First-principles data

r2SCAN meta-GGA run on CdO3Se [Pnma, No. 62] finished: electron mass (along c) = 0.69 m_e, electron mass (along b) = 0.93 m_e, electron mass (along a) = 1.1 m_e
r2SCAN meta-GGA run on Li2P2Pt [P4/mbm, No. 127] finished: plasma frequency = 3.80 eV, rms Fermi velocity = 5.76 ×10⁵ m/s, resistivity times mean free path = 22.0 ×10⁻¹⁶ Ω m², lowest plasma frequency = 2.71 eV, highest plasma frequency = 4.24 eV, resistivity times mean free path along best axis = 18.4 ×10⁻¹⁶ Ω m²
r2SCAN meta-GGA run on CuLi6Pt2 [R-3m, No. 166] finished: interband ε2 (0.5 eV) = 33, interband ε2 (0.75 eV) = 13, interband ε2 (1 eV) = 9.3, interband ε2 (1.25 eV) = 14, interband ε2 (1.5 eV) = 9.9, interband ε2 (2 eV) = 7.1
r2SCAN+U run on CaNi2O5 [Pmmn, No. 59] finished: elastic constant (C44) = 15.6 GPa, elastic constant (C55) = 25.9 GPa, elastic constant (C66) = 58.9 GPa